[r2SCAN+rVV10] Pca2_1 Hf0.5Zr0.5O2 (101) slab in vacuum (8 cation layers), polar axis c, Hf and Zr in alternate planes, with 3 HCl taken up on each face per 37 Å² cell (remark: not checked against measurements; it may have no barrier to the lower form; only metastable): effective coordination number (ECoN) of cation layer 7 from the positive polar face = 6.7, effective coordination number (ECoN) of cation layer 8 from the positive polar face = 6.2